Calculated properties

Compound, System, Theory, Remark, Result
Cu + Br system (two neutral atoms in free space), "lowest-energy state found, classical scattering from the repulsive branch, as a function of c.m. collision energy", scalar-relativistic LDA, not checked against measurements, MTCS at 100 eV 3.60 Å²; MTCS at 300 eV 2.32 Å²; MTCS at 1000 eV 1.32 Å²; MTCS at 3000 eV 0.676 Å²
the reaction SiCl3CH3* → CH3* + SiCl3* on Ni-terminated δ-Ni2Si(100) (axes b < a < c), -, rev-vdW-DF2, not checked against measurements, "surface reaction energy ΔE, each adsorbate in its own cell -0.26 eV"
interstitial H in amorphous InGaZnO4 (cooled at 3 K/ps), 168-atom sample no. 5, HSE06 (relaxed in HSE06) + transition-state theory with r2SCAN prefactors, "a learned potential made the glass; the activation energy is too high, to judge by measurements; the highest saddle's energy is only estimated", log10 diffusion coefficient (cm²/s) of the defect with charge +1 at T = 100 °C -15.4; log10 diffusion coefficient (cm²/s) of the defect with charge +1 at T = 200 °C -12.5; log10 diffusion coefficient (cm²/s) of the defect with charge +1 at T = 300 °C -10.6; log10 diffusion coefficient (cm²/s) of the defect with charge +1 at T = 400 °C -9.3
"InAs:C (F-43m, [C] = 1.1×10²¹ cm⁻³, 6.25% of the As sublattice)", "ordered neutral dopants, r2SCAN+rVV10 lattice parameters of the pristine host, spin-orbit coupling neglected", LAK on r2SCAN geometries, the same calculation in HSE06 missed its lab check, theoretical Δ(E_C − E_V) on doping for the host-like band edges -0.189 eV